As measured, CrTe (P63/mmc) has an ordered moment of 2.45 μB (NiAs type, for Cr). Within PBEsol+SOC, NiAs-type CrTe is found to have a density of states within about 0.2 eV of the Fermi level of 0.689 states/eV per atom, a largest spin moment on one atom of 3.227 μB and a largest orbital moment on one atom, in size of 0.007 μB.